First-principles data

According to DFT (r2SCAN), ordered Sn$_{0.5}$Si$_{0.125}$Ge$_{0.375}$ (space group Pmm2, No. 25) (under +6.75% shear between [001] and [100]) has a frequency of the lowest Γ-point optical mode (negative values denote imaginary frequencies) of 34.74 cm^-1.
At the DFT-PBEsol level, LaRu2Zn2C (space group P4/mmm) shows a computed bandgap energy of 0.00 eV.
At the DFT-PBEsol level, GeMg$_{4}$O$_{8}$Si (space group F$\bar{4}$3m, No. 216) shows an atomic volume of 9.8 A^3/atom.
According to DFT-PBEsol, SnSi3 (space group Pmmn) has an atomic volume of 23.2 A^3/atom.
According to r²SCANh, LaCuS2 (space group P3m1) has a computed bandgap energy of 2.47 eV.
At the rVV10 level, AlMgPtRu (space group F$\bar{4}$3m, No. 216) shows a N(E) within ~0.2 eV of E$_{F}$ of 0.341 states/eV per atom and an average band velocity magnitude at E$_{F}$ of 7.282 10⁵ m/s.
According to MN12-SX, AsNaZn (space group P$\bar{6}$m2, No. 187) has a computed bandgap energy of 0.92 eV.
At the DFT-PBEsol level, GeNi$_{2}$Pt$_{2}$Si (space group P4mm, No. 99) shows a N(E) within ~0.2 eV of E$_{F}$ of 0.129 states/eV per atom, a Voigt–Reuss–Hill shear modulus of 60.94 GPa, an aggregate Young's modulus Y (VRH) of 167.4 GPa, an elastic constant C$_{11}$ of 278.9 GPa, an elastic constant C$_{12}$ of 192.0 GPa and an elastic constant C$_{13}$ of 171.5 GPa.
At the rVV10 level, Br$_{5}$CaITh (space group P1, No. 1) shows an atomic volume of 36.9 A^3/atom.
At the DFT-PBEsol level, Ag$_{8}$Pt (space group I4/mmm, No. 139) shows an E$_{f}$ of 0.00 eV atom⁻¹.
At the r²SCAN+D3(BJ)-ATM level, Cu$_{2}$O$_{2}$ScTe$_{2}$Y (space group P4mm, No. 99) (remark: doubtful) shows a directional harmonic mean hole mass ⟨1/m$_{h}$*⟩⁻¹ of 0.470 m_0.
According to DFT-PBEsol, Pb$_{3}$Se$_{2}$Te$_{2}$Zn (space group R3m, No. 160) (remark: without LO-TO splitting) has a highest phonon wavenumber at q = 0 (without LO–TO splitting) of 145 cm^-1.